Relaxed structures from a DFT study of ZnEt2 adsorbed on bare IrO2(110)

They can include metastable forms and reference structures, such as a clean host or a free molecule. Learned potentials proposed many of the starting structures, and made any amorphous part.

A slab (C4H10Ir36O72Zn), relaxed in r2SCAN+rVV10 with the first 36 atoms held:
123
Lattice="11.395 0 0 -4.3741 10.5221 0 0 0 33" pbc="T T F"
O 0 0 5
O 8.767 1.754 5
O 6.139 3.507 5
O 3.51 5.261 5
O 0.882 7.015 5
O -1.746 8.768 5
O 2.398 0.747 6.21
Ir 4.383 0.877 6.21
Ir 10.081 0.877 6.21
O 6.369 1.006 6.21
O -0.23 2.501 6.21
Ir 1.755 2.631 6.21
Ir 7.453 2.631 6.21
O 3.741 2.76 6.21
O 8.537 4.255 6.21
Ir -0.873 4.384 6.21
Ir 4.824 4.384 6.21
O 1.113 4.513 6.21
O 5.908 6.008 6.21
Ir 2.196 6.138 6.21
Ir 7.894 6.138 6.21
O -1.516 6.267 6.21
O 3.28 7.762 6.21
Ir -0.432 7.891 6.21
Ir 5.266 7.891 6.21
O 7.251 8.021 6.21
O 0.652 9.516 6.21
Ir -3.06 9.645 6.21
Ir 2.638 9.645 6.21
O 4.623 9.774 6.21
O 0 0 7.419
O 8.767 1.754 7.419
O 6.139 3.507 7.419
O 3.51 5.261 7.419
O 0.882 7.015 7.419
O -1.746 8.768 7.419
O 4.276 0.704 8.126
O 1.667 2.481 8.124
O -0.948 4.279 8.129
O 7.846 6.065 8.133
O 5.199 7.803 8.122
O 2.564 9.54 8.131
O 6.757 1.589 9.308
Ir 3.053 1.716 9.342
O 4.133 3.344 9.303
Ir 0.424 3.469 9.333
O 1.501 5.098 9.313
O -1.132 6.848 9.331
Ir 6.542 6.984 9.344
O 7.632 8.6 9.323
Ir 3.938 8.722 9.347
O 5.015 10.35 9.312
Ir 1.301 10.484 9.346
O 1.964 0.094 9.425
Ir 8.742 1.714 9.363
O -0.664 1.845 9.398
Ir 6.114 3.472 9.362
O 8.099 3.598 9.385
Ir 3.486 5.227 9.369
Ir 9.173 5.229 9.351
O 5.469 5.356 9.381
Ir 0.855 6.98 9.37
O 2.841 7.109 9.398
Ir -1.772 8.732 9.38
O 0.214 8.862 9.425
Ir 6.998 10.486 9.363
O 1.829 2.737 10.549
O 4.446 0.961 10.564
O -0.847 4.381 10.552
O 7.845 6.118 10.559
O 5.229 7.842 10.557
O 2.696 9.712 10.568
O 8.699 1.644 11.311
O 6.072 3.421 11.318
O 3.468 5.195 11.331
O 0.857 6.956 11.326
O -1.786 8.715 11.342
O 6.961 10.462 11.307
O 8.461 4.124 12.384
O -1.564 6.181 12.448
Ir 4.329 0.785 12.48
Ir 10.011 0.788 12.547
O -0.289 2.405 12.527
Ir 7.379 2.515 12.531
Ir 1.692 2.554 12.458
Ir -0.958 4.294 12.469
Ir -0.466 7.79 12.549
Ir 2.585 9.535 12.486
Ir -3.12 9.626 12.525
O 2.351 0.695 12.56
O 6.313 0.896 12.59
O 3.685 2.678 12.556
Ir 4.767 4.297 12.56
O 1.039 4.432 12.576
O 5.858 5.909 12.637
Ir 2.141 6.041 12.567
Ir 7.859 6.003 12.565
O 3.223 7.668 12.637
O 7.207 7.954 12.58
O 0.6 9.425 12.606
O 4.573 9.676 12.595
Ir 5.224 7.798 12.667
O 8.721 1.697 13.714
O 6.077 3.392 13.722
O 3.41 5.108 13.724
O 0.806 6.9 13.736
O 6.978 10.477 13.716
O -1.812 8.71 13.838
H -1.562 3.964 14.282
Zn 8.239 7.578 14.467
H 7.461 4.679 14.747
C 8.235 5.453 14.71
C 5.38 7.944 14.712
H -0.939 5.622 14.845
C -1.746 4.891 14.925
H 6.481 8.132 14.965
H 4.955 8.914 14.999
H 5.294 5.86 15.346
H 3.788 6.731 15.5
C 4.868 6.831 15.602
H 7.98 6.007 15.657
H -1.657 4.398 15.898
H 5.093 7.046 16.653

A slab (C4H10Ir36O72Zn), relaxed in r2SCAN+rVV10 with the first 36 atoms held:
123
Lattice="11.395 0 0 -4.3741 10.5221 0 0 0 33" pbc="T T F"
O 0 0 5
O 8.767 1.754 5
O 6.139 3.507 5
O 3.51 5.261 5
O 0.882 7.015 5
O -1.746 8.768 5
O 2.398 0.747 6.21
Ir 4.383 0.877 6.21
Ir 10.081 0.877 6.21
O 6.369 1.006 6.21
O -0.23 2.501 6.21
Ir 1.755 2.631 6.21
Ir 7.453 2.631 6.21
O 3.741 2.76 6.21
O 8.537 4.255 6.21
Ir -0.873 4.384 6.21
Ir 4.824 4.384 6.21
O 1.113 4.513 6.21
O 5.908 6.008 6.21
Ir 2.196 6.138 6.21
Ir 7.894 6.138 6.21
O -1.516 6.267 6.21
O 3.28 7.762 6.21
Ir -0.432 7.891 6.21
Ir 5.266 7.891 6.21
O 7.251 8.021 6.21
O 0.652 9.516 6.21
Ir -3.06 9.645 6.21
Ir 2.638 9.645 6.21
O 4.623 9.774 6.21
O 0 0 7.419
O 8.767 1.754 7.419
O 6.139 3.507 7.419
O 3.51 5.261 7.419
O 0.882 7.015 7.419
O -1.746 8.768 7.419
O 4.303 0.75 8.126
O 1.681 2.512 8.129
O -0.983 4.23 8.123
O 7.765 5.954 8.125
O 5.151 7.73 8.13
O 2.572 9.532 8.133
O 6.747 1.572 9.308
Ir 3.051 1.699 9.348
O 4.124 3.325 9.311
Ir 0.408 3.464 9.332
O 1.495 5.085 9.304
Ir 9.173 5.218 9.339
O -1.133 6.84 9.29
Ir 6.547 6.967 9.344
O 7.632 8.591 9.289
O 5.002 10.344 9.3
Ir 1.286 10.475 9.348
O 1.955 0.079 9.392
Ir 8.734 1.704 9.36
O -0.676 1.838 9.405
Ir 6.107 3.458 9.377
O 8.092 3.589 9.434
Ir 3.481 5.209 9.372
O 5.465 5.341 9.438
Ir 0.853 6.967 9.371
O 2.838 7.094 9.425
Ir -1.777 8.718 9.359
Ir 3.916 8.722 9.356
O 0.208 8.849 9.401
Ir 6.988 10.473 9.359
O 4.391 0.847 10.546
O -0.806 4.483 10.546
O 1.742 2.65 10.553
O 7.955 6.23 10.561
O 5.323 7.975 10.563
O 2.613 9.635 10.597
O 8.705 1.634 11.301
O 6.071 3.409 11.338
O 3.441 5.16 11.331
O 0.814 6.916 11.331
O -1.824 8.634 11.311
O 6.937 10.395 11.305
O 2.297 0.598 12.366
Ir 10.012 0.749 12.532
O -0.313 2.376 12.514
Ir 1.691 2.485 12.484
Ir 7.416 2.52 12.514
O 3.667 2.648 12.489
O 8.483 4.144 12.524
Ir -0.937 4.257 12.451
Ir 7.817 6.011 12.474
O 3.203 7.638 12.544
Ir 5.177 7.759 12.468
Ir -3.151 9.505 12.524
Ir 4.25 0.777 12.617
Ir 4.723 4.273 12.559
O 1.046 4.387 12.607
O 5.832 5.885 12.591
Ir 2.11 6.019 12.566
O -1.58 6.142 12.57
Ir -0.512 7.775 12.557
O 7.16 7.89 12.596
O 0.53 9.418 12.594
Ir 2.542 9.537 12.554
O 4.545 9.655 12.553
O 6.272 0.912 12.68
O 8.72 1.664 13.715
O 3.431 5.144 13.739
O 0.81 6.911 13.733
O -1.86 8.618 13.709
O 6.962 10.42 13.704
O 6.098 3.377 13.824
H 1.564 1.889 14.248
H 2.108 9.359 14.359
C 3.565 0.892 14.612
H 3.883 9.895 14.722
H 2.948 3.019 14.814
H -1.257 10.435 14.804
Zn 6.304 1.847 14.886
C 2.547 2.007 14.857
C 2.903 9.676 15.138
H 4.336 1.02 15.38
H 2.958 8.722 15.672
H 2.05 1.884 15.827
C 6.761 0.315 15.978
H 5.912 0.004 16.588
H 7.566 0.613 16.655

A slab (C4H10Ir36O72Zn), relaxed in r2SCAN+rVV10 with the first 36 atoms held:
123
Lattice="11.395 0 0 -4.3741 10.5221 0 0 0 33" pbc="T T F"
O 0 0 5
O 8.767 1.754 5
O 6.139 3.507 5
O 3.51 5.261 5
O 0.882 7.015 5
O -1.746 8.768 5
O 2.398 0.747 6.21
Ir 4.383 0.877 6.21
Ir 10.081 0.877 6.21
O 6.369 1.006 6.21
O -0.23 2.501 6.21
Ir 1.755 2.631 6.21
Ir 7.453 2.631 6.21
O 3.741 2.76 6.21
O 8.537 4.255 6.21
Ir -0.873 4.384 6.21
Ir 4.824 4.384 6.21
O 1.113 4.513 6.21
O 5.908 6.008 6.21
Ir 2.196 6.138 6.21
Ir 7.894 6.138 6.21
O -1.516 6.267 6.21
O 3.28 7.762 6.21
Ir -0.432 7.891 6.21
Ir 5.266 7.891 6.21
O 7.251 8.021 6.21
O 0.652 9.516 6.21
Ir -3.06 9.645 6.21
Ir 2.638 9.645 6.21
O 4.623 9.774 6.21
O 0 0 7.419
O 8.767 1.754 7.419
O 6.139 3.507 7.419
O 3.51 5.261 7.419
O 0.882 7.015 7.419
O -1.746 8.768 7.419
O 4.258 0.7 8.126
O 1.683 2.516 8.131
O -0.947 4.261 8.122
O 7.835 6.051 8.133
O 5.178 7.754 8.129
O 2.53 9.499 8.124
O 6.75 1.583 9.3
Ir 3.04 1.712 9.346
O 4.128 3.335 9.307
Ir 0.403 3.476 9.346
O 1.493 5.09 9.309
Ir 9.191 5.209 9.344
O -1.133 6.835 9.313
O 7.633 8.593 9.316
Ir 3.916 8.727 9.333
O 5.008 10.346 9.296
Ir 1.288 10.482 9.342
O 1.957 0.086 9.425
Ir 8.738 1.708 9.357
O -0.67 1.841 9.399
Ir 6.111 3.463 9.37
O 8.1 3.591 9.388
Ir 3.483 5.216 9.367
O 5.469 5.343 9.4
Ir 0.851 6.969 9.373
Ir 6.56 6.965 9.35
O 2.833 7.102 9.415
Ir -1.776 8.722 9.37
O 0.208 8.852 9.427
Ir 6.992 10.479 9.365
O 4.434 0.96 10.565
O 1.794 2.708 10.568
O -0.879 4.37 10.555
O 7.901 6.096 10.56
O 5.233 7.884 10.551
O 2.699 9.746 10.55
O 8.714 1.639 11.304
O 6.067 3.389 11.334
O 3.426 5.149 11.322
O 0.813 6.91 11.331
O -1.795 8.684 11.322
O 6.974 10.46 11.314
O 5.839 5.917 12.421
O 7.21 7.974 12.425
Ir 4.316 0.782 12.479
Ir 10.03 0.785 12.547
Ir 7.393 2.466 12.521
Ir 1.686 2.555 12.486
O 8.464 4.141 12.54
Ir 4.742 4.306 12.546
O 3.231 7.666 12.534
Ir 5.234 7.804 12.47
O 0.59 9.419 12.517
Ir 2.576 9.53 12.456
Ir -3.105 9.582 12.534
O 2.339 0.68 12.554
O 6.3 0.877 12.599
O -0.293 2.418 12.564
O 3.675 2.674 12.637
Ir 2.134 6.05 12.564
Ir 7.813 6.096 12.567
Ir -0.494 7.798 12.559
O 4.569 9.686 12.568
Ir -0.949 4.298 12.659
O 1.046 4.433 12.662
O -1.584 6.188 12.659
O 8.699 1.635 13.714
O 3.477 5.208 13.732
O 0.877 7.005 13.722
O -1.792 8.717 13.724
O 6.961 10.421 13.717
O 6.088 3.386 13.832
H 5.795 8.07 14.313
Zn 7.452 4.496 14.455
C -1.122 4.133 14.7
C 7.421 6.611 14.721
H 5.204 6.397 14.844
H 8.178 7.401 14.76
C 5.997 7.14 14.943
H -0.673 3.176 14.994
H 9.178 3.908 14.955
H -1.086 6.224 15.32
H 0.438 5.388 15.482
C -0.64 5.264 15.585
H 7.691 6.055 15.663
H 5.896 7.613 15.925
H -0.859 5.052 16.637

A slab (C4H10Ir36O72Zn), relaxed in r2SCAN+rVV10 with the first 36 atoms held:
123
Lattice="11.395 0 0 -4.3741 10.5221 0 0 0 33" pbc="T T F"
O 0 0 5
O 8.767 1.754 5
O 6.139 3.507 5
O 3.51 5.261 5
O 0.882 7.015 5
O -1.746 8.768 5
O 2.398 0.747 6.21
Ir 4.383 0.877 6.21
Ir 10.081 0.877 6.21
O 6.369 1.006 6.21
O -0.23 2.501 6.21
Ir 1.755 2.631 6.21
Ir 7.453 2.631 6.21
O 3.741 2.76 6.21
O 8.537 4.255 6.21
Ir -0.873 4.384 6.21
Ir 4.824 4.384 6.21
O 1.113 4.513 6.21
O 5.908 6.008 6.21
Ir 2.196 6.138 6.21
Ir 7.894 6.138 6.21
O -1.516 6.267 6.21
O 3.28 7.762 6.21
Ir -0.432 7.891 6.21
Ir 5.266 7.891 6.21
O 7.251 8.021 6.21
O 0.652 9.516 6.21
Ir -3.06 9.645 6.21
Ir 2.638 9.645 6.21
O 4.623 9.774 6.21
O 0 0 7.419
O 8.767 1.754 7.419
O 6.139 3.507 7.419
O 3.51 5.261 7.419
O 0.882 7.015 7.419
O -1.746 8.768 7.419
O 4.257 0.698 8.126
O 1.62 2.43 8.128
O -0.992 4.195 8.127
O 7.773 5.968 8.126
O 5.129 7.687 8.128
O 2.527 9.466 8.127
O 6.741 1.567 9.284
Ir 3.027 1.7 9.347
O 4.11 3.321 9.291
Ir 0.408 3.447 9.349
O 1.487 5.07 9.293
Ir 9.169 5.201 9.338
O -1.141 6.826 9.286
Ir 6.533 6.953 9.348
O 7.617 8.578 9.289
Ir 3.913 8.701 9.35
O 4.997 10.325 9.289
Ir 1.283 10.463 9.338
O 1.946 0.069 9.429
Ir 8.725 1.693 9.361
O -0.683 1.823 9.429
Ir 6.096 3.447 9.37
O 8.082 3.577 9.432
Ir 3.469 5.201 9.373
O 5.456 5.325 9.431
Ir 0.841 6.953 9.37
O 2.822 7.082 9.432
Ir -1.787 8.706 9.364
O 0.199 8.837 9.433
Ir 6.981 10.461 9.36
O 4.445 0.965 10.553
O 1.78 2.663 10.585
O -0.822 4.468 10.557
O 7.953 6.217 10.553
O 5.23 7.832 10.586
O 2.683 9.726 10.555
O 8.662 1.635 11.306
O 6.043 3.386 11.327
O 3.423 5.134 11.332
O 0.8 6.884 11.326
O -1.819 8.629 11.314
O 6.935 10.385 11.305
O 2.319 0.595 12.475
Ir 4.292 0.741 12.454
Ir 9.978 0.755 12.502
O -0.34 2.37 12.463
Ir 1.648 2.484 12.528
O 8.441 4.125 12.532
Ir -0.97 4.248 12.461
Ir 7.8 5.999 12.456
O 3.184 7.642 12.543
Ir 5.186 7.788 12.538
O 7.185 7.89 12.549
O 0.565 9.384 12.535
Ir -3.128 9.499 12.522
Ir 2.545 9.513 12.46
O 4.529 9.665 12.533
O 6.273 0.875 12.599
Ir 7.349 2.502 12.55
O 3.651 2.623 12.615
Ir 4.73 4.255 12.568
O 1.013 4.385 12.603
O 5.826 5.879 12.56
Ir 2.107 6.006 12.562
O -1.607 6.129 12.603
Ir -0.517 7.75 12.556
O 8.691 1.636 13.703
O 6.059 3.393 13.727
O 3.425 5.143 13.737
O 0.807 6.9 13.728
O -1.822 8.658 13.711
O 6.943 10.391 13.702
H 1.405 1.815 14.203
H 5.655 8.154 14.257
H 1.556 3.518 14.991
H 4.08 7.466 14.998
C 1.27 2.475 15.142
H -0.855 2.895 15.105
H 3.804 9.927 15.118
C 4.955 8.094 15.176
Zn 10.387 0.453 15.464
C -0.147 2.25 15.651
C 4.667 9.507 15.658
H 2.041 2.009 15.76
H 5.633 7.535 15.827
H -0.172 2.593 16.691
H 4.353 9.426 16.704

A slab (C4H10Ir36O72Zn), relaxed in r2SCAN+rVV10 with the first 36 atoms held:
123
Lattice="11.395 0 0 -4.3741 10.5221 0 0 0 33" pbc="T T F"
O 0 0 5
O 8.767 1.754 5
O 6.139 3.507 5
O 3.51 5.261 5
O 0.882 7.015 5
O -1.746 8.768 5
O 2.398 0.747 6.21
Ir 4.383 0.877 6.21
Ir 10.081 0.877 6.21
O 6.369 1.006 6.21
O -0.23 2.501 6.21
Ir 1.755 2.631 6.21
Ir 7.453 2.631 6.21
O 3.741 2.76 6.21
O 8.537 4.255 6.21
Ir -0.873 4.384 6.21
Ir 4.824 4.384 6.21
O 1.113 4.513 6.21
O 5.908 6.008 6.21
Ir 2.196 6.138 6.21
Ir 7.894 6.138 6.21
O -1.516 6.267 6.21
O 3.28 7.762 6.21
Ir -0.432 7.891 6.21
Ir 5.266 7.891 6.21
O 7.251 8.021 6.21
O 0.652 9.516 6.21
Ir -3.06 9.645 6.21
Ir 2.638 9.645 6.21
O 4.623 9.774 6.21
O 0 0 7.419
O 8.767 1.754 7.419
O 6.139 3.507 7.419
O 3.51 5.261 7.419
O 0.882 7.015 7.419
O -1.746 8.768 7.419
O 4.521 1.081 8.124
O 1.882 2.818 8.127
O -0.753 4.55 8.126
O 8.004 6.308 8.125
O 5.384 8.073 8.127
O 2.759 9.837 8.123
Ir 5.735 0.062 9.343
O 2.027 0.186 9.283
Ir 3.113 1.811 9.341
O -0.602 1.944 9.291
Ir 0.483 3.565 9.347
O 8.169 3.7 9.292
Ir -2.143 5.318 9.336
O 5.539 5.453 9.294
Ir 6.62 7.075 9.343
O 2.909 7.205 9.286
Ir 3.984 8.835 9.338
O 0.279 8.956 9.283
Ir 0.042 0.061 9.366
O 6.824 1.686 9.445
Ir 8.81 1.817 9.373
O 4.197 3.438 9.445
Ir 6.184 3.569 9.372
O 1.569 5.191 9.428
Ir 3.554 5.323 9.367
O -1.06 6.943 9.412
Ir 0.925 7.075 9.367
O 7.706 8.701 9.415
Ir -1.703 8.827 9.363
O 5.073 10.457 9.433
O 7.911 6.128 10.543
O 4.325 0.786 10.563
O 1.701 2.535 10.554
O -0.886 4.373 10.571
O 5.238 7.896 10.557
O 2.573 9.556 10.56
O 0.097 0.144 11.318
O 8.861 1.884 11.33
O 6.233 3.626 11.325
O 3.6 5.388 11.317
O 0.982 7.151 11.322
O -1.639 8.909 11.317
O 7.343 8.176 12.389
Ir 4.493 1.007 12.475
O 6.473 1.136 12.541
Ir 1.868 2.756 12.458
O 3.844 2.883 12.55
Ir -0.76 4.516 12.506
Ir 4.916 4.511 12.541
O 1.235 4.635 12.466
O 5.988 6.131 12.473
Ir 2.295 6.269 12.549
Ir 7.969 6.293 12.479
O -1.417 6.411 12.476
Ir 5.369 8.016 12.479
Ir -2.961 9.783 12.538
Ir 2.744 9.778 12.47
O 4.718 9.91 12.549
O 2.504 0.874 12.623
Ir 10.18 1.009 12.555
O -0.121 2.624 12.574
Ir 7.555 2.768 12.561
O 8.63 4.398 12.615
O 3.372 7.891 12.613
Ir -0.334 8.021 12.55
O 0.754 9.641 12.611
O 0.089 0.105 13.721
O 8.864 1.881 13.735
O 6.232 3.648 13.729
O 3.603 5.379 13.719
O 0.948 7.098 13.727
O -1.694 8.838 13.726
H -0.332 5.008 14.241
H 8.343 6.927 14.168
H 5.592 7.578 14.382
H 7.073 5.541 14.686
H -1.187 3.441 14.878
C 7.496 6.54 14.852
H 0.551 3.75 15.089
C -0.442 4.214 15.071
C 6.488 7.625 15.106
H 6.899 8.632 15.075
Zn -2.377 6.006 15.951
H 5.954 7.467 16.045
C -0.747 5.056 16.312
H 0.066 5.756 16.513
H -0.859 4.395 17.174

A slab (C4H10Ir36O72Zn), relaxed in r2SCAN+rVV10 with the first 36 atoms held:
123
Lattice="11.395 0 0 -4.3741 10.5221 0 0 0 33" pbc="T T F"
O 0 0 5
O 8.767 1.754 5
O 6.139 3.507 5
O 3.51 5.261 5
O 0.882 7.015 5
O -1.746 8.768 5
O 2.398 0.747 6.21
Ir 4.383 0.877 6.21
Ir 10.081 0.877 6.21
O 6.369 1.006 6.21
O -0.23 2.501 6.21
Ir 1.755 2.631 6.21
Ir 7.453 2.631 6.21
O 3.741 2.76 6.21
O 8.537 4.255 6.21
Ir -0.873 4.384 6.21
Ir 4.824 4.384 6.21
O 1.113 4.513 6.21
O 5.908 6.008 6.21
Ir 2.196 6.138 6.21
Ir 7.894 6.138 6.21
O -1.516 6.267 6.21
O 3.28 7.762 6.21
Ir -0.432 7.891 6.21
Ir 5.266 7.891 6.21
O 7.251 8.021 6.21
O 0.652 9.516 6.21
Ir -3.06 9.645 6.21
Ir 2.638 9.645 6.21
O 4.623 9.774 6.21
O 0 0 7.419
O 8.767 1.754 7.419
O 6.139 3.507 7.419
O 3.51 5.261 7.419
O 0.882 7.015 7.419
O -1.746 8.768 7.419
O 4.253 0.691 8.131
O 1.632 2.438 8.13
O -0.985 4.228 8.128
O 7.754 5.932 8.128
O 5.151 7.704 8.127
O 2.511 9.456 8.123
O 6.74 1.566 9.29
O 4.112 3.317 9.299
Ir 0.403 3.45 9.343
O 1.488 5.07 9.29
Ir 9.161 5.2 9.349
O -1.149 6.825 9.288
O 7.625 8.574 9.286
Ir 3.913 8.708 9.339
O 4.995 10.336 9.281
Ir 1.286 10.463 9.341
O 1.944 0.069 9.418
Ir 3.031 1.698 9.355
Ir 8.724 1.694 9.369
O -0.686 1.827 9.424
Ir 6.098 3.446 9.373
O 8.084 3.572 9.433
Ir 3.469 5.199 9.371
O 5.451 5.329 9.438
Ir 6.54 6.949 9.351
Ir 0.842 6.952 9.367
O 2.828 7.083 9.437
Ir -1.786 8.707 9.356
O 0.202 8.836 9.428
Ir 6.978 10.463 9.358
O 4.431 0.914 10.57
O 1.757 2.669 10.575
O -0.814 4.474 10.557
O 7.875 6.104 10.588
O 5.32 7.985 10.556
O 2.698 9.73 10.555
O 8.668 1.631 11.327
O 6.059 3.386 11.331
O 3.428 5.135 11.327
O 0.808 6.875 11.318
O -1.832 8.62 11.295
O 6.907 10.399 11.303
O 2.301 0.599 12.37
Ir 4.275 0.745 12.499
Ir 9.977 0.751 12.55
O -0.338 2.371 12.506
Ir 1.671 2.475 12.505
Ir -0.963 4.249 12.459
O 5.813 5.894 12.549
Ir 7.815 6.039 12.531
O 3.187 7.634 12.534
Ir -0.497 7.749 12.523
Ir 5.164 7.763 12.46
O 0.566 9.38 12.512
Ir -3.163 9.521 12.484
Ir 2.538 9.518 12.461
O 6.273 0.88 12.629
Ir 7.361 2.507 12.57
O 3.661 2.631 12.552
O 8.456 4.135 12.559
Ir 4.743 4.259 12.557
O 1.023 4.373 12.622
Ir 2.11 5.996 12.56
O -1.585 6.138 12.581
O 7.149 7.916 12.551
O 4.524 9.648 12.601
O 8.692 1.646 13.73
O 6.056 3.401 13.734
O 3.433 5.136 13.731
O 0.808 6.905 13.715
O -1.817 8.66 13.674
O 6.97 10.421 13.704
H 1.324 1.889 14.253
H 3.642 0.464 14.371
H 7.731 6.589 14.39
H 2.804 2.914 14.834
C 2.182 2.035 15.01
C 2.928 0.731 15.238
H -2.173 6.322 15.342
C 8.169 6.582 15.45
Zn -2.447 9.503 15.414
H 1.546 2.266 15.871
H 7.631 5.76 15.928
H 3.628 0.905 16.064
C 7.932 7.943 16.106
H 6.864 8.181 16.11
H -3.19 7.813 17.161

A slab (C4H10Ir36O72Zn), relaxed in r2SCAN+rVV10 with the first 36 atoms held:
123
Lattice="11.395 0 0 -4.3741 10.5221 0 0 0 33" pbc="T T F"
O 0 0 5
O 8.767 1.754 5
O 6.139 3.507 5
O 3.51 5.261 5
O 0.882 7.015 5
O -1.746 8.768 5
O 2.398 0.747 6.21
Ir 4.383 0.877 6.21
Ir 10.081 0.877 6.21
O 6.369 1.006 6.21
O -0.23 2.501 6.21
Ir 1.755 2.631 6.21
Ir 7.453 2.631 6.21
O 3.741 2.76 6.21
O 8.537 4.255 6.21
Ir -0.873 4.384 6.21
Ir 4.824 4.384 6.21
O 1.113 4.513 6.21
O 5.908 6.008 6.21
Ir 2.196 6.138 6.21
Ir 7.894 6.138 6.21
O -1.516 6.267 6.21
O 3.28 7.762 6.21
Ir -0.432 7.891 6.21
Ir 5.266 7.891 6.21
O 7.251 8.021 6.21
O 0.652 9.516 6.21
Ir -3.06 9.645 6.21
Ir 2.638 9.645 6.21
O 4.623 9.774 6.21
O 0 0 7.419
O 8.767 1.754 7.419
O 6.139 3.507 7.419
O 3.51 5.261 7.419
O 0.882 7.015 7.419
O -1.746 8.768 7.419
O 4.25 0.676 8.128
O 1.637 2.44 8.125
O -0.996 4.213 8.126
O 7.756 5.934 8.127
O 5.154 7.714 8.127
O 2.511 9.466 8.126
O 6.738 1.567 9.292
Ir 3.037 1.693 9.348
O 4.117 3.316 9.291
Ir 0.403 3.447 9.336
O 1.487 5.074 9.284
Ir 9.162 5.201 9.347
O -1.15 6.826 9.288
Ir 6.541 6.949 9.349
O 7.625 8.573 9.29
Ir 3.911 8.71 9.338
O 4.995 10.336 9.286
Ir 1.281 10.467 9.348
O 1.945 0.07 9.43
Ir 8.724 1.694 9.371
O -0.684 1.824 9.433
Ir 6.098 3.447 9.372
O 8.085 3.573 9.432
Ir 3.47 5.199 9.369
O 5.451 5.33 9.431
Ir 0.841 6.954 9.364
O 2.828 7.084 9.432
Ir -1.787 8.708 9.362
O 0.2 8.838 9.43
Ir 6.979 10.462 9.363
O 1.812 2.721 10.55
O 4.405 0.902 10.586
O -0.812 4.466 10.55
O 7.861 6.089 10.584
O 5.315 7.977 10.554
O 2.697 9.731 10.555
O 8.671 1.63 11.328
O 6.051 3.38 11.331
O 3.428 5.132 11.324
O 0.809 6.88 11.313
O -1.835 8.636 11.308
O 6.917 10.404 11.313
O 2.283 0.62 12.477
Ir 4.272 0.736 12.534
O -0.327 2.373 12.533
Ir 1.654 2.498 12.451
Ir -0.969 4.247 12.452
O 5.809 5.888 12.536
Ir 7.811 6.03 12.537
O -1.584 6.137 12.545
O 3.191 7.632 12.534
Ir -0.501 7.747 12.52
Ir 5.169 7.76 12.459
O 7.153 7.91 12.549
O 0.569 9.368 12.491
Ir -3.168 9.526 12.513
Ir 2.542 9.512 12.457
Ir 9.977 0.748 12.556
O 6.276 0.871 12.615
Ir 7.357 2.501 12.566
O 3.639 2.633 12.593
O 8.453 4.124 12.551
Ir 4.734 4.252 12.56
O 1.019 4.378 12.597
Ir 2.11 5.998 12.554
O 4.525 9.643 12.604
O 8.685 1.643 13.729
O 6.051 3.388 13.734
O 3.433 5.145 13.726
O 0.802 6.901 13.71
O -1.829 8.634 13.696
O 6.952 10.415 13.712
H 4.124 0.191 14.281
H 8.279 6.291 14.263
H 3.054 1.567 14.887
H 6.626 5.746 14.951
C 3.792 0.828 15.197
C 7.562 6.26 15.174
H 6.639 8.219 15.201
H 4.699 1.35 15.509
Zn -2.422 8.937 15.6
C 7.436 7.67 15.723
H 8.16 5.591 15.799
C -1.143 10.345 16.191
H -0.319 9.812 16.676
H 7.116 7.58 16.767
H 2.727 0.405 16.97
